Simulation summary

r2SCAN meta-GGA run on ScCr2W3 [No. 8] finished: mean distance from Cr to its 12 nearest neighbours = 2.783 Å, mean distance from W to its 12 nearest neighbours = 2.818 Å